CuCd in Pm-3m, +1% biaxial strain in the (001) plane; DFT-r2SCAN; lowest zone-centre optic mode frequency (negative when imaginary): 158.1 cm^-1
γ-MgH2 in Pbcn, started as Pca21; DFT-r2SCAN; lowest zone-centre optic mode frequency (negative when imaginary): 189.8 cm^-1; orientationally averaged electronic relative permittivity ε_r,∞: 3.708; directionally averaged long-wavelength refractive index: 1.926; vs measured: MgH2 (P42/mnm): refractive index = 1.95 (at 589 nm, middle principal value)
inverse perovskite Ca3PbO, under 2 GPa; DFT-PBEsol; lowest zone-centre optic mode frequency (negative when imaginary): 99.05 cm^-1
Sn3PbO4, sheet; PET-MAD-S 1.6 (machine-learned potential); lowest zone-centre optic mode frequency (negative when imaginary): 64.13 cm^-1
α-MoB2 in P6/mmm, sheared by +2.25% between the [0001] and [11-20] axes; DFT-r2SCAN (remark: doubtful: differences from other cells or methods may come from unequal k-meshes, smearings or other settings); lowest zone-centre optic mode frequency (negative when imaginary): 277.7 cm^-1
In4P2AsSb in P-42m; PBE+D3(BJ); lowest zone-centre optic mode frequency (negative when imaginary): 45.61 cm^-1
CsKS in F-43m; PET-OMAD-S+D3(BJ) (machine-learned potential); lowest zone-centre optic mode frequency (negative when imaginary): 95.84 cm^-1
HgZnSeTe in R3m, +2.4% biaxial strain in the (0001) plane; PET-OMAD-S+D3(BJ) (machine-learned potential); lowest zone-centre optic mode frequency (negative when imaginary): 25.73 cm^-1
Au5AgSn6 in P-3m1; SevenNet-0 (machine-learned potential); lowest zone-centre optic mode frequency (negative when imaginary): 18.95 cm^-1
SnSiGe2 in P3m1, uniaxial [11-20] strain of -2.4%; GFN1-xTB (tight binding); lowest zone-centre optic mode frequency (negative when imaginary): 26.69 cm^-1
CdHg3Se4 in P-43m, -0.5% biaxial strain in the (001) plane; PET-MAD-S 1.6 (machine-learned potential); lowest zone-centre optic mode frequency (negative when imaginary): 13.20 cm^-1
rock-salt PbTe in Fm-3m, -2.4% uniaxial strain along [001]; DFT-PBE; lowest zone-centre optic mode frequency (negative when imaginary): 28.69 cm^-1
HfGeO4 in Cmmm; DFT-PBEsol; lowest zone-centre optic mode frequency (negative when imaginary): 132.1 cm^-1; orientationally averaged electronic relative permittivity ε_r,∞: 4.686; directionally averaged long-wavelength refractive index: 2.165
Zn2TiMnO6 in P4/mmm; SevenNet-l3i5 (machine-learned potential); lowest zone-centre optic mode frequency (negative when imaginary): -250.1 cm^-1
ZrCd3 in Pm-3m; DFT-r2SCAN; lowest zone-centre optic mode frequency (negative when imaginary): 96.52 cm^-1
CdTe, +3.6% uniaxial deformation along [001], cell otherwise fixed; Stillinger-Weber (force field); lowest zone-centre optic mode frequency (negative when imaginary): 163.1 cm^-1
TaVCN in Pmm2; MACE-MPA-0 (machine-learned potential); lowest zone-centre optic mode frequency (negative when imaginary): 68.83 cm^-1
Tl2ClBr in P4/mmm; DFT (LDA); lowest zone-centre optic mode frequency (negative when imaginary): 22.38 cm^-1
hexagonal CdS, sheared by +6.75% between the [11-20] and [0001] axes; MACE-MPA-0+D3(BJ) (machine-learned potential); lowest zone-centre optic mode frequency (negative when imaginary): 34.05 cm^-1
cubic perovskite NaTaO3, (001) in-plane biaxial strain of +2%; SevenNet-0 (machine-learned potential); lowest zone-centre optic mode frequency (negative when imaginary): -161.9 cm^-1
In6Ga2Te3Se5 in Pm; MACE-MPA-0+D3(BJ) (machine-learned potential); lowest zone-centre optic mode frequency (negative when imaginary): 15.70 cm^-1
Ge2ZrTiO6 in I4mm; DFT-PBEsol; lowest zone-centre optic mode frequency (negative when imaginary): -186.0 cm^-1
KYS2 in R-3m, at the lattice parameters of KBiS2; DFT-PBE; lowest zone-centre optic mode frequency (negative when imaginary): 85.00 cm^-1; orientationally averaged electronic relative permittivity ε_r,∞: 4.659; directionally averaged long-wavelength refractive index: 2.158; birefringence Δn (n_e − n_o): -0.290
wurtzite AlN in P63mc, on the lattice of GaN; DFT-PBE; lowest zone-centre optic mode frequency (negative when imaginary): 234.3 cm^-1; orientationally averaged electronic relative permittivity ε_r,∞: 4.795; directionally averaged long-wavelength refractive index: 2.190; birefringence Δn (n_e − n_o): 0.059; vs measured: unstrained AlN (P63mc): electronic permittivity = 4.6; unstrained AlN (wurtzite, P63mc): refractive index = 2.15 (300 K, infrared)